Simulation summary

aluminium nitride, antimony on the nitrogen site, net spin 1 μB at charge +5 and 0 μB at charge +4, in a metastable form at charge +4; HISS (remark: one charge is never the lowest (negative U); the spin is unsure; an unsure charge correction; one vibration describes it poorly; such values missed their lab check); Huang–Rhys factor in charge state +5, starting from the geometry of charge state +4 51; effective phonon energy ħΩ in charge state +5, along the +5/+4 configuration coordinate 23 meV; Huang–Rhys factor in charge state +4, starting from the geometry of charge state +5 69; effective phonon energy ħΩ in charge state +4, along the +5/+4 configuration coordinate 17 meV; emission linewidth at 0 K for electron capture by the +5 charge state 0.41 eV
h-boron nitride, boron-site vacancy, net spin 1 μB at charge -2 and 0 μB at charge -3, in a metastable form at charge -2; HISS (remark: an unsure charge correction; one vibration describes it poorly; such values missed their lab check); Huang–Rhys factor in charge state -2, starting from the geometry of charge state -3 48; effective phonon energy ħΩ in charge state -2, along the -2/-3 configuration coordinate 32 meV; Huang–Rhys factor in charge state -3, starting from the geometry of charge state -2 8.4; effective phonon energy ħΩ in charge state -3, along the -2/-3 configuration coordinate 75 meV; emission linewidth at 0 K for electron capture by the -2 charge state 0.37 eV